Calculations on (Sr + F)-doped rutile TiO2 (16-f.u. cell, 1 Ti replaced with Sr, 2 O replaced with F) (most stable of the configurations tested, unstressed, P1 space group) with DD-PBE0 on r²SCAN+rVV10 geometries (remark: not checked against measurements; the rutile cell can't hold a distortion that may lower it) yield a calculated band gap of 3.29 eV.

Calculations on the gas-phase reaction Hf(CH3)2Cp2 + Si(OH)(NH2)3 → Hf(OSi(NH2)3)(CH3)2Cp + CpH (second reactant: a molecular model of a silanol on nitride; surface modeled: silicon nitride) with PW6B95-D3(BJ)//ωB97X-D3(BJ) (remark: not checked against measurements; part of the path wasn't followed, so the barrier may be higher) yield a 298 K activation enthalpy for the singlet channel measured from the separated-reactant asymptote of 67.9 kJ mol⁻¹.